DFT results

Task: estimate the GGA-PBEsol result for a neutral Si-on-C antisite (site 4 of 5) in SnSi4C5 (P3m1) (40-atom cell, from the pure elements).
Answer: formation enthalpy 3.57 eV

Task: estimate the GGA-PBE result for a neutral Ni self-interstitial in NiPdSi2 (P2_1/m) (32-atom cell, from the pure elements).
Answer: formation enthalpy 0.12 eV

Task: estimate the WC result for a neutral missing W atom in TiWC2 (R-3m) (28-atom cell, from the pure elements) (remark: doubtful: it includes the strain energy of another functional's geometry).
Answer: formation enthalpy 3.60 eV

Task: estimate the GGA-PBE result for a neutral Ge antisite on the Si site (site 1 of 6) in Ge5Si3 (Cm) (32-atom cell, Ge-rich).
Answer: formation enthalpy 0.11 eV